Simulation summary

* CsNbO<sub>3</sub> (P-1, no. 2): r2SCAN+rVV10, from the elastic constants longitudinal sound speed of a polycrystal 3.39 km/s, shear sound speed of a polycrystal 1.80 km/s, Debye temperature from the elastic constants 214 K
* Li<sub>2</sub>SnPoO<sub>6</sub> (Pnn2, no. 34): DFT (r2SCAN) formation energy -1.53 eV per atom
* CaY2S3 (I4/mmm): DFT (r2SCAN) net magnetic moment 0.00 μB per atom
* GaZrSe(001) surface (I4/mmm, no. 139): r2SCAN+rVV10 surface energy 0.63 J/m²
* cubic BaZrO<sub>3</sub> (Pm-3m, no. 221): r2SCAN+rVV10 binding energy of a hydrogen-like acceptor 23.96 meV, orbital radius of a hydrogen-like acceptor 5.8 Å, static permittivity that screens a point charge 49.9
* Ba<sub>3</sub>WO<sub>6</sub> (Fm-3m, no. 225): hybrid DFT (HSE06) computed band gap 4.09 eV
* 1T-Ta<sub>2</sub>CS<sub>2</sub>: r2SCAN+rVV10 net magnetic moment 0.00 μB per atom
* Fe<sub>2</sub>AlSi<sub>3</sub>(001) surface (P4/nmm, no. 129): DFT (r2SCAN) (remark: on (001), nearest to Al) barrier to splitting adsorbed H2 in r2SCAN 0.13 eV, transition-state energy for splitting H2 in r2SCAN -0.14 eV